{"compound": "reaction Ti(N(CH3)2)3(Cp)* → Ti(N(CH3)2)2(Cp)* + N(CH3)2* on Si-terminated C54-TiSi2(111)", "method": "rev-vdW-DF2", "remark": "this method missed its lab check", "activation barrier from the adsorbed reactant [eV]": 0.73, "energy of the transition state relative to the gas-phase reactant [eV]": -0.51}
{"compound": "a layer of atomic O on the Si-terminated tetragonal WSi2(112) surface", "system": "4.8 O atoms/nm²", "method": "rev-vdW-DF2", "remark": "this method missed its lab check on pure metals", "mean adsorption energy per O atom (O taken from gaseous H2O minus H2, negative if exothermic) [eV]": -1.15}
{"compound": "the gas-phase ion-pair formation e⁻ + IrCp(C2H4)(CO) → IrCp(CO)⁻ + C2H4⁺ + e⁻", "method": "ωB97M-V//ωB97X-D3(BJ)", "remark": "not checked against measurements", "thermochemical threshold energy at 0 K [eV]": 11.29}
{"compound": "H-atom loss on electron ionization of gaseous SiH3(OAc) (products: SiH2(OAc)⁺ + H + 2 e⁻)", "method": "r2SCAN-D4//ωB97X-D3(BJ)", "remark": "not checked against measurements", "thermochemical threshold energy at 0 K [eV]": 9.90}
{"compound": "Ba-alloyed SrTiO3 perovskite with 3 Ba on the Sr sublattice per 4 formula units", "system": "lowest arrangement found, (001) film at -3% biaxial strain, space group P4mm, pseudocubic axes a ≤ b", "method": "DFT-LDA", "remark": "not checked against measurements; for one orientation of the dopants; the cell is polar, so this may be a frozen ferroelectric's response; omits the quantum motion that keeps real SrTiO3 non-polar; includes local shifts around the defects", "ionic polarization from formal charges [μC/cm²]": 29.6}
{"compound": "cubic Y2O3", "system": "Mo in an interstitial position, Δμi = 0 for all elements, relative to the elemental phases", "method": "hybrid DFT (HSE06)", "remark": "a lower state may be missing; an unsure finite-size correction; a hybrid suits this metal reservoir poorly; not checked against measurements", "formation energy with Fermi level at valence band top (charge +6) [eV]": -8.49}
{"compound": "clean Pt(111)", "system": "reaction Hf(NMe2)4 → C8H23HfN4* + H* (by C-H scission; Hf(NMe2)4 = tetrakis(dimethylamido)hafnium) at a full inhibitor layer of butanethiol (bound by BuSH → C4H9S* + ½ H2; 5.4 per nm²), less one molecule per cell,, 1.67 nm² supercell, gas pressure 10 Pa", "method": "transition-state theory on r2SCAN+rVV10", "remark": "not checked against measurements; an unconfirmed saddle; with estimated vibrations", "Arrhenius activation energy of the reaction from the adsorbed state (250 °C) [eV]": 1.62, "log10 of the prefactor of the reaction from the adsorbed state in s⁻¹ (250 °C)": 9.2, "log10 of the rate constant of the reaction from the adsorbed state in s⁻¹ (250 °C)": -6.4, "log10 of the reaction probability per collision (250 °C)": -19.3}
{"compound": "amorphous Al2O3 with 7.2×10¹⁴ OH/cm²", "system": "tricarbonyl(trimethylenemethane)ruthenium adsorbed on a full inhibitor layer of (dimethylamino)trimethylsilane (bound by SiMe3(NMe2) + H* → SiC3H9* + C2H7N; 2.7 per nm²), less one molecule per cell,, 1.11 nm² supercell", "method": "transition-state theory on ωB97M-V//r2SCAN+rVV10", "remark": "not checked against measurements; one patch of a glass that a learned potential made; the slab has a lower form; with estimated vibrations", "Arrhenius activation energy of molecular desorption (250 °C) [eV]": 0.73, "log10 of the rate constant of molecular desorption in s⁻¹ (150 °C)": 8.8, "log10 of the rate constant of molecular desorption in s⁻¹ (250 °C)": 10.5, "log10 of the rate constant of molecular desorption in s⁻¹ (350 °C)": 11.6}
{"compound": "a-InZnO (In:Zn = 1:1)", "system": "Zn atom (bonded to 5 O; 2.74 Å from the defect) at interstitial H (charge -1; as H on metal; nearest metals In at 1.8 Å, Zn at 2.3 Å, Zn at 2.6 Å, Zn at 2.7 Å and In at 3.2 Å)", "method": "DFT (r2SCAN)", "remark": "such values missed their lab check; a learned potential made the glass; usually not the lowest form at this charge", "quadrupole coupling C_Q of ⁶⁷Zn [MHz]": 20.7, "field-gradient asymmetry η": 0.76}
{"compound": "dissociative attachment process e + Hf(CF3)Cl3 → Cl + Hf(CF3)Cl2⁻ in the gas phase", "method": "r2SCAN-D4//ωB97X-D3(BJ)", "remark": "not checked against measurements", "thermochemical threshold energy at 0 K [eV]": 3.88}
{"compound": "bare r-TiO2(110) (r = rutile)", "system": "reaction Ti(acac)2* + Hacac(g) → Ti(acac)3* + H* (on O) at a top Ti atom (originally bonded to 5 O), 1.15 nm² surface cell", "method": "ωB97M-V//r2SCAN+rVV10", "remark": "not checked against measurements; a state may be metastable; crowded by its periodic images; sensitive to the slab's thickness", "reaction energy of the ligand's uptake [eV]": -1.47}
{"compound": "bare C54-TiSi2(001) surface relative to amorphous SiO2 (OH density 4.1 nm⁻²)", "system": "initial uptake of HfCl4 with no inhibitor, at 10 Pa precursor", "method": "transition-state theory on optB88-vdW//r2SCAN+rVV10 (no better than guessing on published processes)", "remark": "r2SCAN+rVV10 missed its lab check on sticking probabilities; first steps on ideal surfaces, not a film's selectivity; one patch of a glass that a learned potential made; the slab has a lower form; this approach missed its lab check on selectivity; uptake on TiSi2(001) may be too high", "log10 of the uptake rate on TiSi2(001) over that on SiO2 (150 °C)": 0.0, "log10 of the uptake rate on TiSi2(001) over that on SiO2 (250 °C)": 0.0, "log10 of the uptake rate on TiSi2(001) over that on SiO2 (350 °C)": 0.1}
{"compound": "monoclinic HfO2", "space_group": "P2_1/c", "system": "C atom occupying an O lattice site paired with a Mg atom occupying a Hf lattice site, charge +2, at a 3-fold site of O, C1 symmetry, local vibrational mode: the highest of 3, mainly a stretch of O-C", "method": "PBEsol at r2SCAN's lattice", "remark": "its lab check passed, but had no case like this", "harmonic wavenumber [cm-1]": 1252}
{"compound": "pristine β-Si3N4(0001)", "system": "N atom (in C4H11NSi; bonded to 2 C and Si, and to Si of the surface) of reacted SiMe3(NMe2) (split into C4H11NSi (on N and Si), H (on N) and CH3 (on Si)), surface coverage 0.67 nm⁻²", "method": "r2SCAN ΔSCF on r2SCAN+rVV10 geometries", "remark": "not checked against measurements; the surface is metastable, as it has a lower form; other products may be lower", "core-level N 1s binding-energy shift (relative to N bonded to 2 C and Si in gaseous SiMe3(NMe2)) [eV]": 2.79, "initial-state part of the N 1s shift (relative to N bonded to 2 C and Si in gaseous SiMe3(NMe2)) [eV]": 4.26, "final-state (screening) part of the N 1s shift (relative to N bonded to 2 C and Si in gaseous SiMe3(NMe2)) [eV]": -1.47}
{"compound": "C on Se's site in free-standing monolayer 1T-ZrSe2", "method": "rev-vdW-DF2", "remark": "depends on the cell's size; a carrier spreads over the cell; such values missed their lab check", "transition level above valence band (+2/0) [eV]": -0.43, "transition level below conduction band (+2/0) [eV]": 0.89, "transition level relative to the vacuum level (+2/0) [eV]": -6.19, "transition level above valence band (0/-2) [eV]": 0.28, "transition level below conduction band (0/-2) [eV]": 0.17, "transition level relative to the vacuum level (0/-2) [eV]": -5.48}
{"compound": "gas-phase dissociative electron attachment e⁻ + AlMe(NH2)2 → Al(NH2)2⁻ + CH3", "method": "CCSD(T)//ωB97X-D3(BJ)", "remark": "not checked against measurements", "thermochemical threshold energy at 0 K [eV]": 2.54}
{"compound": "cristobalite-like GeSe2", "space_group": "I-42d", "system": "Si atom occupying a Se lattice site", "method": "r2SCAN+rVV10", "Bader charge of the Si atom (defect charge +2) [e]": 0.87, "Bader charge of the Si atom (defect charge +1) [e]": 0.55, "Bader charge of the Si atom (defect charge 0) [e]": 0.50, "Bader charge of the Si atom (defect charge -1) [e]": 0.59, "Bader charge of the Si atom (defect charge -2) [e]": 0.65}
{"compound": "B-Ta2O5", "space_group": "C2/c", "system": "vanadium (V, which isn't a vacancy) on Ta's site", "method": "hybrid DFT (HSE06)", "remark": "this method missed its lab check on levels", "zero phonon line (electron capture at charge 0) [eV]": 2.44, "relaxation energy (electron capture at charge 0) [eV]": 1.26, "mean phonon energy (electron capture at charge 0) [meV]": 89, "lower bound on the Huang Rhys factor (electron capture at charge 0)": 14.1, "classical barrier to nonradiative capture (electron capture at charge 0) [eV]": 0.28, "emission peak if radiative (electron capture at charge 0) [eV]": 1.18}
{"compound": "reaction 2 RuCp2(g) + 3 SiH3CH3(g) → Ru2Si3(s) + 23/2 C2H2(g) + 15/2 H2(g)", "method": "ωB97M(2) with measured sublimation enthalpies and rev-vdW-DF2's formation energy of the solid", "remark": "the same calculation in ωB97M-V missed its lab check", "reaction enthalpy at 298 K [eV]": 22.38}
{"compound": "SiH4 adsorption complex on hydroxylated m-ZrO2(-111) (2.3 terminal OH/nm², 2.3 bridging OH/nm², 2.3 H2O/nm²)", "system": "non-dissociative adsorption, θ = 0.75 nm⁻²", "method": "r2SCAN+rVV10", "remark": "not checked against measurements", "adsorption energy (negative if bound) [eV]": -0.38}
{"compound": "CH3CHCH adsorbed on Ru(10-15)", "method": "rev-vdW-DF2", "shortest bond from adsorbate C to surface Ru [Å]": 2.09, "shortest bond from adsorbate H to surface Ru [Å]": 1.81, "longest C-H bond length within the adsorbate [Å]": 1.22, "longest C-C bond length within the adsorbate [Å]": 1.53}
{"compound": "gas-phase reaction Zn(CH2Ph)Cl → ZnCl + CH2Ph", "method": "CCSD(T)//PBE0-D3(BJ)", "remark": "the same calculation in ωB97M-V missed its lab check", "bond dissociation enthalpy at 298 K [kJ/mol]": 274.1}
{"compound": "SrTiO3-based perovskite alloy with 1 La on the Sr sublattice and 1 Al on the Ti sublattice per 4 formula units", "system": "lowest arrangement found, (111) film at -2% biaxial strain, space group P1, pseudocubic axes a ≤ b ≤ c", "method": "PBEsol on r2SCAN+rVV10 geometries", "remark": "not checked against measurements; for one orientation of the dopants", "mean Born effective charge of Ti along a [e]": 6.33, "mean Born effective charge of Ti along b [e]": 6.62, "mean Born effective charge of Ti along c [e]": 6.43, "mean Born effective charge of Al along a [e]": 3.88, "mean Born effective charge of Al along b [e]": 3.83, "mean Born effective charge of Al along c [e]": 3.95}
{"compound": "Al_Ga with added F near the a-Al2O3/a-InGaZnO4 interface", "system": "at a depth of 6.3 Å in amorphous InGaZnO4 from interface 1", "method": "DFT (r2SCAN)", "remark": "one site in one model; not checked against measurements", "passivation reaction energy (negative if exothermic) exchanging atoms with F2 molecules (Fermi level at mid-gap of amorphous InGaZnO4) [eV]": -1.52, "passivation reaction energy (negative if exothermic) from HF, releasing 1/2 H2 (Fermi level at mid-gap of amorphous InGaZnO4) [eV]": 1.30}